Computed values

Task: estimate the rev-vdW-DF2//r2SCAN+rVV10 result for the etch step (*Si)SiCl3 + H(g) → *Si• + SiHCl3(g) (H• breaking the last Si-Si back bond; once the site has reacted with 2 Cl2) on Si0.5Ge0.5(100)(2×1) with one Cl per dimer atom (at a site where one Si atom starts bonded to Cl at 2.05, Cl at 2.06, Cl at 2.06, Si at 2.46 Å, 1.22 nm² cell) (remark: not checked against measurements; includes the strain of a crowded layer; one random arrangement of the alloy).
Answer: adsorption energy before reaction (negative if bound) -0.06 eV, reaction energy (from the separated reactants to the separated products) -3.22 eV, reaction energy (from the separated reactants to the adsorbed products, before desorption) -3.51 eV and desorption energy of the gaseous product 0.29 eV

Task: estimate the result of a collision-limit estimate on ωB97M(2)//PBE0-D3(BJ) for the gas-phase reaction In(SiCl3)Cl2 → InCl2 + SiCl3 (remark: not checked against measurements).
Answer: log10 of an upper bound on the high-pressure rate constant in s⁻¹ (400 °C) -0.3

Task: estimate the HISS result for a near-interface interstitial H atom in the Al2SiO5-on-GaN(0001) stack (5.1 Å into the GaN from interface 2, the N face, (000-1), of GaN against Al2SiO5, bonded to 1 N at charge +1, bonded to 3 Ga at charge -1) (remark: one site in one model; one charge is only metastable; the same calculation in HSE06 missed its lab check).
Answer: transition level above valence band of GaN (+1/0) 5.13 eV

Q: What does HSE06 give for O interstitial near the amorphous Al2O3/amorphous InGa3Zn2O8 interface (2.2 Å into the amorphous InGa3Zn2O8 from interface 1, bonded to 1 Al + 1 In + 1 Zn at charge +2, bonded to 2 Al + 1 Ga + 1 Zn at charge -2) (remark: one site in one model; a metastable level; the defect moves or rebonds away from this site; not converged with the cell's size; its depth differs with its charge; this method missed its lab check; includes rebonding)?
A: The vertical level above valence band of amorphous InGa3Zn2O8 (charge -1 to -2) is 3.78 eV, the relaxation energy after the vertical transition (charge -1 to -2) is 2.77 eV and the mass-weighted displacement ΔQ between the charge states (-1/-2) is 15.9 amu^½ Å.

Q: What does harmonic transition-state theory on r2SCAN+rVV10//rev-vdW-DF2 give for the reaction Si2H6* → 2 SiH3* on Ni/Si-terminated NiSi(111) precovered with 8.6 CO per nm² (1.16 nm² cell) (remark: the same calculation in rev-vdW-DF2 missed its lab check on clean surfaces' barriers; the surface itself rearranges; the layer rearranges into a higher form than its reference, and a lower one may exist; the saddle has no imaginary mode on a rigid slab; DFT didn't follow the whole path)?
A: The log10 of the backward rate constant in s⁻¹ (300 °C, per site at unit coverages) is -9.3.

Task: estimate the PBEsol result for the band of the Al-F stretch of F bonded to Al and Mo (the lower in wavenumber of 2 such; 3 modes per cell) at the reacting site after the step MoF6 → MoF5* + F* on clean Al(111) (1.1 nm² cell) (remark: such values missed their lab check in r2SCAN+rVV10; the product may have lower forms).
Answer: harmonic wavenumber (intensity-weighted mean) 508 cm-1

Task: estimate the PBEsol result for the band of the Si-O stretch of OH bonded to Hf and Si (mixed with the torsion of OH bonded to Si; 2 modes per cell) at the reacting site before the step Hf-O-H* + Hf(NMe2)4 → Hf-O-Hf(NMe2)3* + HNMe2 (earlier: HfCl4 binds at O-H and loses Cl as HCl, then H2O replaces the grafted group's Cl with OH, releasing HCl (three times)) on α-cristobalite SiO2(101) with 4.9 single silanols per nm² (1.6 nm² cell) (remark: not checked against measurements).
Answer: infrared intensity (per cell, field normal to the surface) 43 km/mol

Q: What does RPBE//rev-vdW-DF2 give for the elementary step Co(CO)3(NO)* → Co(CO)3* + NO* over the Si termination of CoSi2(111) in the presence of preadsorbed nitrogen (5.4 atoms/nm²) (1.12 nm² cell) (remark: the layer has a lower arrangement that the search missed; the barrier may be too high, as the path starts above the reactants' lowest state; the saddle has no imaginary mode on a rigid slab; the surface itself rearranges; the layer rearranges into a higher form than its reference, and a lower one may exist; may include a further rebuilding of the surface; the layer is metastable; the clean surface's value is doubtful; it binds differently on the clean surface)?
A: The energy of the transition state less that on the clean surface, both relative to the gas is -0.15 eV.

Q: What does RPBE on r2SCAN geometries give for the recoil ejection of OH from the surface of rearranged form of bare monoclinic HfO2(001), then modified (added HCl: 0.9 per nm²) (kick along the outward normal to the group OH as a whole, which has 2 O-Hf bonds to the surface and whose O lies 0.94 Å below the highest atom, 1.06 nm² cell at 0 K) (remark: not checked against measurements)?
A: The frozen-atom removal energy (to take neutral OH far away with every atom frozen) is 5.74 eV.

Q: What does DD-r2SCAN give for H in an interstitial position complexed with a substitutional W impurity at the Hf site in ordered Hf0.5Zr0.5O2 (Pc) (net spin 2 μB at charge +1 and 1 μB at charge 0, in a metastable form at charge 0) (remark: a lower electronic state was found; from an extrapolated curve; such barriers missed their lab check, and real ones can be far lower)?
A: The classical capture barrier from the configuration-coordinate curves (electron capture at charge +1) is 0.01 eV.

Q: What does HSE06 give for an O vacancy near the interface of Al2O3 on As-terminated In0.5Ga0.5As(001) (5.2 Å into the amorphous Al2O3 from interface 1, the upper As-terminated (001) face of In0.5Ga0.5As against Al2O3, at a site bonded to 3 Al) (remark: one site in one model; one charge is only metastable; the glass itself may hold the carrier; not converged with the cell's size; a lower structure may be missing; this method missed its lab check)?
A: The transition level above valence band of amorphous Al2O3 (+2/0) is 4.78 eV and the transition level below conduction band of amorphous Al2O3 (+2/0) is 0.65 eV.

Task: estimate the HISS result for O-site F in amorphous In-Zn mixed oxide ([In]:[Zn] = 1:3) (at an O site originally bonded to Zn at 1.95 Å, Zn at 1.99 Å, Zn at 2.04 Å, In at 2.08 Å) (remark: a learned potential made the glass; not checked against measurements; one site in one model; one of its charges may have a lower form; may include the glass's own relaxation; the ion has left its site, so it's more like an interstitial near a neutral vacancy; includes a lasting rearrangement of the glass).
Answer: transition level below conduction band (+1/-1) -0.91 eV

Task: estimate the TASK on r2SCAN geometries result for 3C-SiC (F-43m) with S on 3.12% of the C sites (1.5×10²¹ cm⁻³) (periodic array of neutral dopants, at the undoped r2SCAN lattice, no spin-orbit coupling) (remark: not checked against measurements).
Answer: shift on doping of the lowest level into which the conduction band edge splits -0.635 eV, spectral weight of the lowest level into which the conduction band edge splits 33 %, shift on doping of the second-lowest level into which the conduction band edge splits -0.049 eV and spectral weight of the second-lowest level into which the conduction band edge splits 66 %

Task: estimate the r2SCAN+rVV10 result for an individual Co adatom at the Ir(111) B-step with triangular microfacets (remark: this method missed its lab check on metal adatoms; the program warned about an electronic state).
Answer: adsorption energy at the step's foot, from the free atom (negative if bound) -4.934 eV

Q: What does r2SCAN on HSE06 geometries give for Re on Si's site in β-Si3N4 (P63/m) (charge +1, spin 1, about Cs symmetry, nucleus: Re with 4 N at 1.85 to 1.94 Å, part of the defect and with the most spin)?
A: The net spin on the atom (in its Voronoi cell) is 1.299 electrons.

Task: estimate the TASK result for an O vacancy with added H near the interface of amorphous ZrO2 on amorphous Al2O3 (0.6 Å into the amorphous ZrO2 from interface 1) (remark: one site in one model; the glass itself may hold the carrier; the same calculation in HSE06 missed its lab check).
Answer: transition level above valence band of amorphous ZrO2 (0/-1) 4.46 eV

Q: What does r2SCAN+rVV10 give for the reaction Si2H6(g) → Si2H5* + H* (dissociative adsorption) at two top atoms that face each other across a trough (bare Si and bare Si) on otherwise hydrogen-covered silicon (110) surface (1.25 nm² cell) (remark: this method missed its lab check on barriers; a barrierless path may exist)?
A: The activation barrier (from the adsorbed state) is 0.15 eV, the transition-state energy (relative to the separated reactants) is -0.11 eV, the reverse barrier is 2.35 eV and the overall barrier (largest rise from any state to a later one) is 0.15 eV.

Q: What does transition-state theory on r2SCAN+rVV10 give for the reaction O-H* + Ti(OiPr)4 → O-Ti(OiPr)3* + iPrOH (first ligand exchange) on hydroxylated wurtzite ZnO(0001) with 5.6 bridging OH/nm² (1.08 nm² cell) (remark: this method missed its lab check on barriers; crowded by its periodic images; the polar slab has an unscreened field; the products lie above the transition state)?
A: The log10 of the rate constant of crossing the barrier in s⁻¹ (from the adsorbed state, 100 °C) is 2.5, the log10 of the rate constant of crossing the barrier in s⁻¹ (from the adsorbed state, 200 °C) is 4.6, the log10 of the rate constant of crossing the barrier in s⁻¹ (from the adsorbed state, 300 °C) is 6.0 and the log10 of the rate constant of crossing the barrier in s⁻¹ (from the adsorbed state, 400 °C) is 7.0.

Task: estimate the HSE06 result for the O self-interstitial complexed with a substitutional Y impurity at the Al site in corundum (aluminum(III) oxide) (charge -1, spin 1/2, about C1 symmetry, nucleus: O with 3 Al at 1.84 to 2.00 Å and 1 O at 1.86 Å, with the most spin) (remark: this charge is never the stable one).
Answer: principal ¹⁷O hyperfine value (smallest in size) 26.8 MHz, principal ¹⁷O hyperfine value (middle in size) 27.4 MHz, principal ¹⁷O hyperfine value (largest in size) -244 MHz and core-polarization part of the isotropic ¹⁷O hyperfine coupling 76.9 MHz

Q: What does r2SCAN give for HfO2:Mg,W (3.12 and 3.12 cat%, respectively) in the monoclinic P21/c phase (stress-free, one quasi-random Hf30MgWO64 cell) (remark: not checked against measurements)?
A: The mean optical permittivity is 4.59.

Task: estimate the G0W0@ωB97X-D3(BJ)//ωB97X-D3(BJ) result for gaseous Zn(OSiMe3)2 (name: bis(trimethylsiloxo)zinc) (remark: not checked against measurements).
Answer: binding energy of occupied level 2 (counted from the highest, with levels of like energy grouped) 10.3 eV, binding energy of occupied level 3 (counted from the highest, with levels of like energy grouped) 10.5 eV, binding energy of occupied level 4 (counted from the highest, with levels of like energy grouped) 11.8 eV, binding energy of occupied level 5 (counted from the highest, with levels of like energy grouped) 12.2 eV, binding energy of occupied level 6 (counted from the highest, with levels of like energy grouped) 12.8 eV and binding energy of occupied level 7 (counted from the highest, with levels of like energy grouped) 13.1 eV

Task: estimate the DD-PBE0 on HSE06 geometries result for Al on B's site next to N on B's site in h-BN (P63/mmc) (at the measured lattice, charge -1, spin 1/2, about C1 symmetry, nucleus: N with 3 B at 1.43 to 1.48 Å, 1.48 Å from the atom with the most spin, the lower in isotropic coupling's size of 2 such) (remark: this charge is never the stable one; a lower, rearranged state exists).
Answer: isotropic ¹⁴N hyperfine coupling a 9.96 MHz, axial ¹⁴N hyperfine coupling b (A∥ = a + 2b) 2.19 MHz, quadrupole coupling eQVzz/h of ¹⁴N -0.56 MHz and net spin on the atom (in its Voronoi cell) 0.045 electrons

Q: What does ωB97M-V/C-PCM//B3LYP-D4 give for the aqueous cleavage of the Sc-N bond of ScF2(H2O)-NHSc(OH)2(H2O) (a cluster model of ScN) by HF2⁻ (3 further explicit waters, etchant at 1 mol/L, a path on which the metal first binds the new group) (remark: this method missed its lab check; includes the metal's uptake of water; the metal may hold too few waters; forms with a further bridge, which can be much lower, were left out)?
A: The Gibbs energy of the reactant complex relative to the separated reactants (25 °C) is -109.4 kJ/mol, the Gibbs energy of the first transition state relative to the separated reactants (Sc-F forms, 25 °C) is -87.7 kJ/mol, the Gibbs energy of the first intermediate relative to the separated reactants (with the bond whole and a new group other than water on the metal, 25 °C) is -161.5 kJ/mol, the Gibbs energy of the second transition state relative to the separated reactants (Sc-F forms, 25 °C) is -117.2 kJ/mol, the Gibbs energy of the second intermediate relative to the separated reactants (with the bond whole and a new group other than water on the metal, 25 °C) is -171.0 kJ/mol and the Gibbs energy of the third transition state relative to the separated reactants (Sc-N breaks and H transfer, 25 °C) is -121.2 kJ/mol.

Q: What does r2SCAN with a full core hole give for an O atom (neighbours Zn at 1.95 Å (which has 4 O), In at 2.06 Å (5 O), In at 2.13 Å (6 O)) in amorphous In-Zn oxide (In:Zn = 5:1) (defect-free, quenched sample 2, 1 eV broadening, energy scale calibrated to ZnO's measured peak) (remark: not checked against measurements; a learned potential made the glass)?
A: The peak cross-section of the O K-edge absorption (1st of 4 peaks) is 0.76 Mb, the peak cross-section of the O K-edge absorption (2nd of 4 peaks) is 0.72 Mb, the peak cross-section of the O K-edge absorption (3rd of 4 peaks) is 0.79 Mb and the peak cross-section of the O K-edge absorption (4th of 4 peaks) is 0.45 Mb.

Task: estimate the rev-vdW-DF2 result for the band of the Ge-Si stretch of SiH2 bonded to C and Ge (one mode per cell) at the reacting site after the step SiH3CH3(g) → SiH2CH3* + H* (at the two atoms of one dimer (bare Ge and bare Ge)) on clean 2×1-reconstructed Ge(001) surface (2.6 nm² cell) (remark: not checked against measurements; the product may have lower forms).
Answer: infrared intensity (per cell, field normal to the surface) 0.0 km/mol

Q: What does LAK on r2SCAN geometries give for an O atom (bonded to 3 Ga at 1.85 to 1.97 Å) in amorphous gallium-zinc oxide (5:1 Ga:Zn) (defect-free, quenched sample 3) (remark: such values missed their lab check; a learned potential made the glass)?
A: The quadrupole coupling C_Q of ¹⁷O is 3.22 MHz.

Task: estimate the PBEsol result for a single F adatom on V(110).
Answer: distance to the nearest V atom (at the easiest hop's saddle) 1.96 Å, height above the clean surface's outermost atom (at the easiest hop's saddle) 1.44 Å, Bader charge (at the easiest hop's saddle) -0.74 e and magnitude of its Hirshfeld spin moment (at the easiest hop's saddle) 0.00 μB

Task: estimate the r2SCAN result for a substitutional Ce impurity at the Mg site in rutile magnesium difluoride (remark: this charge state isn't settled).
Answer: distance from the Ce atom to its nearest neighbour, F (charge +2) 2.14 Å, displacement of the Ce atom from the lattice site (charge +2) 0.23 Å, distance from the Ce atom to its nearest neighbour, F (charge +1) 2.23 Å, displacement of the Ce atom from the lattice site (charge +1) 0.03 Å, distance from the Ce atom to its nearest neighbour, F (charge 0) 2.26 Å and displacement of the Ce atom from the lattice site (charge 0) 0.05 Å

Task: estimate the PBEsol on HSE06 geometries result for a substitutional Mn impurity at the Mg site in magnesium monoxide (Fm-3m) (charge +2, spin 3/2, about Oh symmetry, nucleus: O with 6 Mg at 2.09 to 2.12 Å, 3.62 Å from the atom with the most spin, mean of 8 alike).
Answer: isotropic ¹⁷O hyperfine coupling a -0.49 MHz, axial ¹⁷O hyperfine coupling b (A∥ = a + 2b) -0.29 MHz, quadrupole coupling eQVzz/h of ¹⁷O -0.03 MHz and net spin on the atom (in its Voronoi cell) 0.003 electrons

Q: What does r2SCAN give for W on Si's site near the interface of Si4O5N2 on Si(001) (1.4 Å into the amorphous Si4O5N2 from interface 2, at a site bonded to 1 N + 3 O) (remark: one site in one model; one charge is only metastable; includes a wider rearrangement of the stack; its rebonding leaves an atom further out short of a bond; the same calculation in HSE06 missed its lab check)?
A: The transition level above valence band of Si (-1/-2) is 1.16 eV.

Task: estimate the LC-ωPBE-D3(BJ)/SMD//B3LYP-D4 with no outer waters result for the aqueous conversion of [Ce(C2H4O7P2)(H2O)4]⁻ (roughly pentagonal bipyramidal, doublet, ligand bound by 3 phosphoryl O, protonated at alcohol O) to [Ce(C2H5O7P2)(OH)(H2O)4]⁻ (capped octahedral, doublet, ligand bound by 2 phosphoryl O, protonated at alcohol O and phosphoryl O) (balanced by liquid water; ligand, in any protonation state: 1-hydroxyethane-1,1-diphosphonate) (remark: not checked against measurements).
Answer: standard Gibbs energy change at 25 °C 31.0 kJ/mol

Task: estimate the HSE06 result for interstitial O near the Si(001)/HfO2 interface (7.8 Å into the Si from interface 2, the lower (001) face of Si against HfO2, bonded to 2 Si at charge 0, Fermi level at the VBM of Si, against O2 molecules) (remark: one site in one model; not converged with the cell's size; not checked against measurements).
Answer: formation energy (charge 0) -2.77 eV